Calculated properties

Q: What does r2SCAN+SOC give for PbS2 (space group I4/mcm)?
A: The volume is 23.8 Å³ per atom.

Task: estimate the GAM result for AgIrS2 (space group P-3m1).
Answer: formation energy 0.01 eV per atom

Q: What does DFT-LDA give for LaLiAuAg (space group R3m) (using the LaPdAuAg cell parameters)?
A: The density of states within about 0.2 eV of the Fermi level is 0.905 states/eV per atom and the mean Fermi velocity is 2.544 10⁵ m/s.

Q: What does PBEsol+SOC give for In2GaAlP4 (space group P3m1) (external pressure of 2 GPa)?
A: The volume is 22.2 Å³ per atom.

Q: What does DFT (PBEsol) give for CaMnSi2O6 (space group R-3) (-3% axial strain along [11-20] at fixed cross-section)?
A: The largest spin moment on one atom is 4.272 μB and the uniaxial stress, positive in tension is -5.700 GPa.

Task: estimate the r2SCAN meta-GGA result for BaRh2Sn (space group R-3m) (under uniaxial strain of +1.5% in the [0001] direction).
Answer: lowest optical phonon at the zone centre (negative if imaginary) 53.19 cm⁻¹

Task: estimate the DFT (PBEsol) result for Mg2CuInS4 (space group I-42m).
Answer: bulk modulus 66 GPa

Task: estimate the TASK result for LiCuGa2Se4 (space group I-4) (+1.5% uniaxial strain along [110], other dimensions held).
Answer: calculated smallest direct gap 1.818 eV

Task: estimate the r2SCAN+D3(BJ) result for NbWS3Te (space group P3m1).
Answer: calculated band gap 0.00 eV

Task: estimate the DFT-LDA result for trigonal K2SiH6.
Answer: bulk modulus 28 GPa

Q: What does SCAN+rVV10 give for In6GaP3As4 (space group R3m)?
A: The volume is 26.1 Å³ per atom.

Q: What does DD-RSH-CAM give for SrTiBr6 (space group R-3m)?
A: The calculated smallest direct gap is 4.707 eV.